Calculated properties

Calculations on cubic BN (F-43m) with C on 6.25% of the B sites (5.3×10²¹ cm⁻³) (periodic array of neutral dopants, at the undoped r2SCAN lattice, site symmetry 3m, no spin-orbit coupling) with r²SCAN (remark: not checked against measurements; the valence band edge is ill-defined) yield a calculated band centre of the majority-spin C p impurity band in the band gap above the VBM of 3.44 eV, a calculated E − EV at the bottom of the majority-spin C p gap level of 2.98 eV, a calculated upper edge of the majority-spin carbon p level in the band gap above the valence-band maximum of 3.64 eV, a filling fraction of the majority-spin C p impurity level within the gap of 100 % and a fraction on the carbon atom of the majority-spin C p level in the gap of 45 %.